Simulation summary

DFT (r2SCAN) predicts that Ta2NbO7F in Cmmm has an electric field gradient Vzz at Ta of -42.5 ×10²¹ V/m², a η of the EFG at Ta of 0.83, a magnitude of e²qQ/h at the Ta site of 3255 MHz, a highest NQR transition frequency for Ta of 646 MHz, an electric field gradient Vzz at Nb of 17.6 ×10²¹ V/m² and a η of the EFG at Nb of 0.70.